Compound & Symmetry & Theory & Result \\
\hline
Cs3CePm2S6 & C2/m, monoclinic & r²SCAN+rVV10 & net moment without the 4f moments of Pm 1 μB per formula unit; magnetisation without the 4f moments of Pm 0.032 T \\
PmGdO2I2 & P4mm, tetragonal & r²SCAN+rVV10 & net moment without the 4f moments of Pm 0.00 μB per formula unit \\
Cs2CePmSe4 & P2/m, monoclinic & r²SCAN+rVV10 & net moment without the 4f moments of Pm 0.00 μB per formula unit \\